Simulation summary

PBE+D3(BJ) predicts that HfSSe (space group #12) has a G_Hill of 26.64 GPa and a VRH Young's modulus of 64.45 GPa.
GGA-PBEsol gives Zr4Ti3N7 (space group #12) ((001)-plane biaxial strain: +2%) a mean density of states in a window of roughly ±0.4 eV centred on EF of 0.384 states/eV per atom, a strain energy Es of 13.26 meV per atom and an average in-plane stress (tensile positive) of 9.611 GPa.
GGA-PBE gives YPbPTe (space group #123) an average volume per atom of 28.9 Å3/atom.
GGA-PBE predicts that Na2TaNbO6 (space group #5) has a ρ_calc of 4.937 g/cm3, a mean nearest-neighbour (NN) spacing of 2.052 angstrom, a cell parameter a of 5.207 angstrom, a unit cell dimension b of 9.726 angstrom, a c-axis lattice parameter of 5.638 angstrom and a cell angle beta (conventional cell) of 101.6 degrees.
MACE-MPA-0 (machine-learned potential) predicts that NiAu2O4 (space group #88) ((001)-plane biaxial strain: -1%) (remark: doubtful: it relaxed to a cell whose proportions differ from the given one's by over 8%) has an average volume per atom of 12.1 Å3/atom.
AM05 gives Na2PNO6 (space group #6) a calculated bandgap of 2.91 eV.
PET-MAD-S 1.6 (machine-learned potential) predicts that Sn3SiGe4 (space group #156) (under uniaxial strain of +1% in the [0001] direction) has a strain energy Es of 0.842 meV per atom and a stress along the uniaxial loading direction (positive for tension) of 0.959 GPa.
revTPSS predicts that CdZrN2 (space group #166) has an electron band mass of 0.82 m0.
HSEsol predicts that CaHg2SnO5 (space group P3m1) has a calculated bandgap of 0.29 eV.
GGA-PBE gives LiCaLaHf3O9 (space group #156) a ρ_calc of 6.755 g/cm3, a mean nearest-neighbour (NN) spacing of 2.082 angstrom, a cell parameter a of 5.794 angstrom, a c-axis lattice parameter of 7.317 angstrom and an average of the 3 shortest interatomic distances from the Ca site of 2.376 angstrom.
GGA-PBEsol predicts that FeCoSi4 (space group #166) has a cell parameter a of 3.780 angstrom, a c-axis lattice parameter of 18.49 angstrom, a ρ_calc of 4.945 g/cm3, a mean nearest-neighbour (NN) spacing of 2.312 angstrom, a smallest first-neighbour distance of silicon of 2.312 angstrom and a longest Si–X distance (X = first-shell neighbor) of 2.318 angstrom.
r2SCAN+D3(BJ) gives SnPt2Se6 (space group #164) ((0001)-plane biaxial strain: +1%) an average volume per atom of 22.8 Å3/atom.